Formula	Symmetry	Case	Functional	Remark	Valence band maximum below the vacuum level [eV]	experiment
Cs2SnCl6	Fm-3m, no. 225	(111) surface plane, 17.3 Å film	revPBE	-	6.67	-
AlBN2	Pmc21, no. 26	(010) surface plane, 5.0 Å film	HSE06 hybrid DFT	-	5.89	-
diamond cubic Si	Fd-3m	(001) surface, 8.2 Å film, hydrogen-capped	r2SCAN meta-GGA	-	5.32	-
CuPt-ordered InAlP2	R3m, no. 160	(11-20) surface plane, 8.0 Å film	GGA-PBEsol	-	5.56	-
stishovite (SiO2)	P42/mnm	(100) surface, 8.4 Å film	GGA-PBEsol	-	8.66	SiO2 (amorphous): ionisation energy 9.4 eV
GeSb2SeTe3	R3m, no. 160	nanosheet, 1 layer	HSE06 hybrid DFT	doubtful	5.25	-
PtSTe	-	nanosheet	HSE06@PBE	doubtful	5.20	-
Ga3AlIn2N6	P31m, no. 157	(10-10) surface plane, 9.9 Å film	GGA-PBEsol	-	5.46	-
Ca2Ti2MnO8	C2/m, no. 12	(110) surface plane, 10.4 Å film	optB88-vdW	-	5.45	-
SiGe	Imm2	(010) surface, 6.5 Å film, hydrogen-capped	HSE06 hybrid DFT	-	4.99	-
Cd2ZnS2Se	I-4m2	(100) surface, 6.1 Å film	GGA-PBEsol	-	5.61	-
KSbSe2	P2/c, no. 13	(001) surface plane, 12.5 Å film	HSE06@PBE	-	5.31	-
CoCl2	-	nanosheet	GGA-PBE	-	6.27	-
alpha-PbO	P4/nmm	sheet, 1 layer	r2SCAN meta-GGA	-	4.79	-
TiBrCl	P4/nmm, no. 129	(100) surface plane, 6.9 Å film	HSE06 hybrid DFT	-	5.57	-
Mg2BrCl3	C2/m, no. 12	nanosheet, 2 layers	PBEsol+D3	-	7.84	-
Cd3SeS2	Imm2, no. 44	(100) surface plane, 10.4 Å film	r2SCAN+D3(BJ)	-	6.12	-
InGaAs2	P3m1	(11-20) surface, 6.2 Å film	GGA-PBE	-	5.21	-
BeTe	F-43m	(110) surface, 9.9 Å film	GGA-PBE	-	5.25	-
C	Fd-3m	(110) surface, 5.0 Å film, hydrogen-capped	r2SCAN meta-GGA	-	3.55	-
Ge5Si2C	P3m1, no. 156	(11-20) surface plane, 9.4 Å film	GGA-PBEsol	-	4.74	-
stannite Cu2CdGeSe4	I-42m, no. 121	(100) surface plane, 11.5 Å film	GGA-PBEsol	-	5.63	-
BiYO3	P3m1	(11-20) surface, 5.6 Å film	GGA-PBE	-	4.22	-
HfSSe	P21/m, no. 11	nanosheet, 1 layer	DFT-LDA	-	5.94	-